LDA run on Mn3Co, (0001) film, thickness of about 8 Å, with substitution of the outermost Co by Ni finished: vacuum work function = 5.2 eV
HSE06 run on Sc5NiAg4, (110) film, approximately 9 Å thick, indexed in the ordered unit cell, with Au on the outermost Ag sites finished: vacuum work function = 3.4 eV
r²SCAN run on Fe2Co3, (0001) film, ~8 Å thick ({111} of the parent cubic lattice), outermost Co replaced by Ni finished: vacuum work function = 4.4 eV
r²SCAN run on AgAl3 in P4/nmm, No. 129, (110) face, 4.1-Å-thick slab finished: vacuum work function = 4.5 eV